fluorinated bixbyite In2O3(111), with 3.4 F per nm², reaction In(OCH3)* + 2 F* → In vacancy + InF2(OCH3)(g) at a top In atom (originally bonded to 3 O and 3 F), 1.78 nm² cell; r2SCAN+rVV10 (remark: not checked against measurements); energy change on desorption of the etch product: 6.89 eV